Relaxed structures from a DFT study of a free-standing (-101) film of 8 cation layers cut from monoclinic (P21/c) ZrO2; with 1 NH3 taken up on each face per 35 Å² cell

They can include metastable forms, forms that only their symmetry keeps from distorting, and reference structures, such as a clean host or a free molecule. Many lattices were held, and may come from another functional. Learned potentials proposed many of the starting structures, and made any amorphous part.

A film (6 H, 2 N, 32 O and 16 Zr atoms), relaxed in r2SCAN+rVV10:
56
Lattice="5.2336 0 0 0 6.7597 0 0 0 34" pbc="T T F"
H 2.188 3.124 6.988
H 1.633 1.63 7.426
N 2.038 2.494 7.763
H 1.444 5.086 8.301
O 2.158 4.941 8.926
Zr 2.474 2.796 9.756
O 1.409 0.905 9.978
O 3.901 1.266 10.167
Zr 2.81 6.268 10.428
O 3.703 4.291 10.686
O 0.983 3.138 11.122
Zr 0.227 1.167 11.658
O 1.336 5.899 11.879
O 4.019 6.371 12.19
Zr 5.027 4.397 12.255
O 4.309 2.489 12.809
O 1.728 1.326 13.127
Zr 2.403 6.15 13.782
O 1.348 4.161 13.896
O 3.891 4.623 14.126
Zr 2.836 2.649 14.253
O 3.514 0.705 14.895
O 0.888 6.342 15.134
Zr 0.217 4.383 15.736
O 1.273 2.398 15.882
O 3.964 2.877 16.116
Zr 5.019 0.897 16.283
O 4.347 5.699 16.889
O 1.73 4.583 17.113
Zr 2.402 2.624 17.719
O 1.347 0.646 17.886
O 3.89 1.124 18.12
Zr 2.833 5.899 18.266
O 3.504 3.94 18.868
O 0.895 2.816 19.105
Zr 0.218 0.874 19.749
O 1.273 5.659 19.876
O 3.963 6.121 20.106
Zr 5.019 4.131 20.22
O 4.343 2.197 20.874
O 1.689 1.034 21.195
Zr 2.409 5.886 21.747
O 1.4 3.913 21.812
O 3.951 4.384 22.122
Zr 2.843 2.357 22.343
O 3.6 0.386 22.877
O 1.087 5.991 23.319
Zr 0.192 4.016 23.574
O 1.284 2.259 23.834
O 4.024 2.618 24.023
Zr 5.09 0.728 24.245
O 4.769 5.342 25.074
H 4.052 5.198 25.695
N 4.654 1.029 26.238
H 4.25 1.893 26.577
H 4.804 0.398 27.012

A film (6 H, 2 N, 32 O and 16 Zr atoms), relaxed in r2SCAN+rVV10:
56
Lattice="5.2336 0 0 0 6.7597 0 0 0 33.6" pbc="T T F"
H 2.162 3.124 6.989
H 1.606 1.633 7.435
N 2.018 2.495 7.767
H 1.439 5.086 8.304
O 2.155 4.941 8.927
Zr 2.47 2.796 9.756
O 1.406 0.904 9.978
O 3.898 1.266 10.167
Zr 2.808 6.268 10.428
O 3.701 4.291 10.685
O 0.981 3.138 11.121
Zr 0.225 1.166 11.659
O 1.335 5.899 11.88
O 4.017 6.371 12.189
Zr 5.026 4.397 12.254
O 4.308 2.489 12.808
O 1.728 1.326 13.126
Zr 2.404 6.151 13.781
O 1.348 4.162 13.895
O 3.891 4.624 14.125
Zr 2.836 2.649 14.252
O 3.515 0.706 14.894
O 0.889 6.343 15.133
Zr 0.218 4.384 15.735
O 1.275 2.4 15.881
O 3.966 2.877 16.115
Zr 5.021 0.898 16.281
O 4.349 5.7 16.888
O 1.732 4.584 17.112
Zr 2.406 2.626 17.718
O 1.35 0.648 17.884
O 3.893 1.124 18.119
Zr 2.835 5.899 18.265
O 3.511 3.942 18.865
O 0.902 2.817 19.109
Zr 0.218 0.874 19.745
O 1.274 5.664 19.869
O 3.964 6.121 20.108
Zr 5.027 4.132 20.223
O 4.341 2.2 20.868
O 1.676 1.031 21.208
Zr 2.413 5.886 21.747
O 1.409 3.926 21.807
O 3.956 4.384 22.131
Zr 2.845 2.356 22.339
O 3.605 0.377 22.871
O 1.11 5.991 23.351
Zr 0.179 4.019 23.585
O 1.294 2.279 23.829
O 4.027 2.594 24.018
Zr 5.124 0.735 24.232
N 4.663 5.31 25.197
H 3.725 5.086 25.52
H 5.178 5.531 26.047
O 5.194 0.997 26.203
H 0.046 1.861 26.611

A film (6 H, 2 N, 32 O and 16 Zr atoms), relaxed in r2SCAN+rVV10:
56
Lattice="5.2336 0 0 0 6.7597 0 0 0 33.9" pbc="T T F"
H 2.181 2.615 6.979
O 2.763 2.47 7.725
H 2.124 4.951 7.88
N 1.811 4.888 8.846
H 0.809 5.069 8.813
Zr 2.531 2.793 9.663
O 1.437 0.952 9.895
O 3.945 1.222 10.076
Zr 2.81 6.266 10.322
O 3.793 4.32 10.481
O 1.039 3.146 11.068
Zr 0.243 1.174 11.563
O 1.352 5.909 11.775
O 4.024 6.351 12.1
Zr 5.044 4.4 12.151
O 4.272 2.508 12.656
O 1.714 1.321 13.066
Zr 2.422 6.154 13.687
O 1.355 4.168 13.798
O 3.906 4.617 14.034
Zr 2.846 2.652 14.158
O 3.555 0.714 14.777
O 0.923 6.339 15.062
Zr 0.231 4.387 15.644
O 1.291 2.403 15.791
O 3.977 2.876 16.022
Zr 5.038 0.899 16.19
O 4.348 5.704 16.784
O 1.734 4.582 17.035
Zr 2.419 2.627 17.629
O 1.362 0.649 17.797
O 3.908 1.125 18.027
Zr 2.848 5.901 18.175
O 3.528 3.943 18.77
O 0.918 2.816 19.024
Zr 0.233 0.876 19.661
O 1.288 5.661 19.788
O 3.977 6.123 20.015
Zr 5.036 4.133 20.13
O 4.352 2.2 20.781
O 1.698 1.034 21.112
O 1.415 3.914 21.724
Zr 2.424 5.887 21.658
O 3.967 4.386 22.032
Zr 2.856 2.359 22.255
O 3.618 0.388 22.785
O 1.107 5.991 23.235
Zr 0.207 4.017 23.484
O 1.298 2.261 23.748
O 4.037 2.62 23.933
Zr 5.103 0.728 24.156
O 4.779 5.344 24.982
H 4.055 5.201 25.597
N 4.646 1.031 26.144
H 4.231 1.892 26.473
H 4.785 0.4 26.921
